Calculated properties

Within PBEsol on r2SCAN geometries, substitutional Cu in Rh (#225) (remark: not checked against measurements) is found to have an E_sol(Cu) vs. bulk Cu of 0.40 eV.
One He atom in B- and P-doped silica glass with B:P:Si = 3:2:14 (simulated as Si28B6P4O75) (site of lowest insertion energy in one supercell, nearest atom of the unperturbed glass 3.15 Å from its center, tightest contact He–O 3.16 Å) was studied in r2SCAN on r2SCAN+rVV10 geometries (remark: not checked against measurements; the glass is a bond-switching model), where its dissolution energy (referenced to the free gas, negative if favorable) equals -0.01 eV.
Within rev-vdW-DF2 on r2SCAN+rVV10 geometries, one H2O molecule in Ga2O3 glass (site of lowest insertion energy in one supercell, nearest atom of the unperturbed glass 1.92 Å from its center, tightest contact H–O 1.38 Å) (remark: not checked against measurements; a learned potential made the glass; for the intact gas, which may also react with the glass) is found to have a dissolution energy (referenced to the free gas, negative if favorable) of -0.79 eV.
Within r2SCAN, W on Ta's site in Ta2N (P-31m) (rich limits set by the pure elements or spontaneous vacancies, ignoring other compounds) (remark: not checked against measurements) is found to have a heat of solution of bulk tungsten at the Ta-rich limit of 1.42 eV and a heat of solution of bulk tungsten at the N-rich limit of -0.12 eV.
Within RPBE on rescaled r2SCAN geometries, O bound to the Ni vacancy in Ni2Si (#62) (symmetry-distinct Ni site of lowest energy, 2 O–Si and 2 O–Ni contacts, vacancy creation included, O via conversion of H2O to H2, elemental Ni reservoir) (remark: not checked against measurements) is found to have a solution energy without ZPE correction of 2.90 eV and a solution energy including r2SCAN zero-point energy of 2.68 eV.
Within DD-PBE0 on r2SCAN geometries, an additional rhodium atom in the amorphous SiO2 matrix (charge q = +1, E_F − E_VBM = E_g/2, mean of the per-cell minimum-energy sites) (remark: not checked against measurements; a learned potential made the glass) is found to have an E_sol vs. isolated Rh atom of -2.07 eV.
C-site Co in Ti2CN (#141) (atomically ordered alloy) was studied in optB86b-vdW on r2SCAN geometries (remark: not checked against measurements), where its E_sol(Co), μ_Co = E_bulk(Co), μ_C = E(diamond) equals 3.93 eV.
Within RPBE on r2SCAN geometries, Co on Mo's site in Mo2C (Pbcn) (rich limits set by the pure elements or spontaneous vacancies, ignoring other compounds) (remark: not checked against measurements) is found to have a heat of solution of bulk cobalt at the Mo-rich limit of 1.09 eV and a heat of solution of bulk cobalt at the C-rich limit of 0.82 eV.